Computed values

Task: estimate the GGA-PBEsol result for CuAu-ordered GaInP2.
Answer: ΔE_mix vs. F-43m GaP and F-43m InP 24.39 meV atom⁻¹